First-principles data

Crystal  Space group  Method  Result
F3 H1 La4 Se2 Te2  Cm, monoclinic  PET-MAD-S 1.6 (machine-learned potential)  shear modulus (Hill average) 37.29 GPa; Young's modulus (Hill average) 95.51 GPa; highest zone-centre vibration of the computed cell 842.4 cm⁻¹; energy of mixing from La2TeSeH2 and La2TeSeF2 in the P-6m2 structure 2.296 meV/atom; Poisson's ratio (Hill average) 0.281; longitudinal speed of sound in a polycrystal 4.407 km/s
Cd2 Pd1  P3̄m1, trigonal  SevenNet-0 (machine-learned potential)  shear modulus (Hill average) 17.03 GPa; Young's modulus (Hill average) 47.81 GPa; elastic constant C11 94.50 GPa; elastic constant C12 67.63 GPa; elastic constant C13 69.32 GPa; elastic constant C33 168.1 GPa
Ni3PdIn8  Pm-3m  MACE-MPA-0 (machine-learned potential)  shear modulus (Hill average) 32.00 GPa; Young's modulus (Hill average) 83.09 GPa; highest zone-centre vibration of the computed cell 168.1 cm⁻¹; energy of mixing from PdIn2 and NiIn2 in the Fm-3m structure 1.928 meV/atom; Poisson's ratio (Hill average) 0.298; longitudinal speed of sound in a polycrystal 3.743 km/s
Sn3PbSi2  Imm2  PET-OMAD-S (machine-learned potential)  shear modulus (Hill average) 19.64 GPa; Young's modulus (Hill average) 51.70 GPa; Poisson's ratio (Hill average) 0.316; longitudinal speed of sound in a polycrystal 3.593 km/s; transverse speed of sound in a polycrystal 1.862 km/s; elastic Debye temperature 199.1 K
CaY2InN  P4/mmm  SevenNet-0 (machine-learned potential)  shear modulus (Hill average) 34.16 GPa; Young's modulus (Hill average) 87.34 GPa; elastic constant C11 132.4 GPa; elastic constant C12 54.73 GPa; elastic constant C13 38.53 GPa; elastic constant C33 83.86 GPa
Ge1 Hf1 Si1 Zr3  C2, monoclinic  PET-MAD-S 1.6 (machine-learned potential)  shear modulus (Hill average) 73.37 GPa; Young's modulus (Hill average) 181.1 GPa; highest zone-centre vibration of the computed cell 304.6 cm⁻¹; energy of mixing from Hf4GeSi and Zr4GeSi in the I422 structure 2.529 meV/atom; Poisson's ratio (Hill average) 0.234; longitudinal speed of sound in a polycrystal 5.205 km/s
Ga4 Ge1 S2 Si1  I4̄, tetragonal  DFT (PBEsol)  shear modulus (Hill average) 35.86 GPa; Young's modulus (Hill average) 90.75 GPa; highest zone-centre vibration of the computed cell 386.9 cm⁻¹; energy of mixing from Ga2GeS and Ga2SiS in the I-42d structure 0.365 meV/atom; Poisson's ratio (Hill average) 0.265; longitudinal speed of sound in a polycrystal 5.133 km/s
In5 N6 Sc1  P31m, trigonal  DFT (PBEsol)  shear modulus (Hill average) 50.43 GPa; Young's modulus (Hill average) 134.9 GPa; elastic constant C11 212.3 GPa; elastic constant C12 111.7 GPa; elastic constant C13 97.15 GPa
Nb1 Si1 Tb1  P4/nmm, tetragonal  PET-OMat-S (machine-learned potential)  shear modulus (Hill average) 25.77 GPa; Young's modulus (Hill average) 70.77 GPa; elastic constant C11 108.2 GPa; elastic constant C12 106.6 GPa; elastic constant C13 63.01 GPa; elastic constant C33 155.7 GPa
Pd2 Pt1 Ti1  P4/mmm, tetragonal  r2SCAN meta-GGA  shear modulus (Hill average) 106.5 GPa; Young's modulus (Hill average) 275.1 GPa; elastic constant C11 324.5 GPa; elastic constant C12 177.3 GPa; elastic constant C13 161.3 GPa; elastic constant C33 327.1 GPa
ZrTaAlC  P-3m1  PET-MAD-S 1.6 (machine-learned potential)  shear modulus (Hill average) 104.7 GPa; Young's modulus (Hill average) 252.7 GPa; energy relative to the P63mc structure 30.12 meV/atom; Poisson's ratio (Hill average) 0.207; longitudinal speed of sound in a polycrystal 5.875 km/s; transverse speed of sound in a polycrystal 3.571 km/s
Hg5S2Se3  I-4m2  PET-OMat-S (machine-learned potential)  shear modulus (Hill average) 15.13 GPa; Young's modulus (Hill average) 40.62 GPa; elastic constant C11 69.00 GPa; elastic constant C12 21.62 GPa; elastic constant C13 37.55 GPa; elastic constant C33 54.28 GPa
Ba4 N2 S2 Sr1  C2/m, monoclinic  SevenNet-0+D3(BJ) (machine-learned potential)  shear modulus (Hill average) 14.16 GPa; Young's modulus (Hill average) 37.48 GPa; highest zone-centre vibration of the computed cell 291.0 cm⁻¹; energy of mixing from Sr5N2S2 and Ba5N2S2 in the C2/m structure 17.4 meV/atom; Poisson's ratio (Hill average) 0.323; longitudinal speed of sound in a polycrystal 3.443 km/s
Cd7 Se6 Te1  R3m, rhombohedral  MACE-MPA-0 (machine-learned potential)  shear modulus (Hill average) 12.85 GPa; Young's modulus (Hill average) 34.68 GPa; elastic constant C11 60.02 GPa; elastic constant C12 29.70 GPa; elastic constant C13 25.39 GPa; elastic constant C33 63.60 GPa
SrNb2O6  P-31m  DFT (PBEsol)  shear modulus (Hill average) 42.28 GPa; Young's modulus (Hill average) 111.2 GPa; elastic constant C11 233.8 GPa; elastic constant C12 128.3 GPa; elastic constant C13 54.22 GPa; elastic constant C33 96.42 GPa
Cu3 La2 O6 Y1  C2/m, monoclinic  MACE-MPA-0+D3(BJ) (machine-learned potential)  shear modulus (Hill average) 32.53 GPa; Young's modulus (Hill average) 88.81 GPa; highest zone-centre vibration of the computed cell 649.4 cm⁻¹; energy of mixing from YCuO2 and LaCuO2 in the R-3m structure 3.523 meV/atom; Poisson's ratio (Hill average) 0.365; longitudinal speed of sound in a polycrystal 5.387 km/s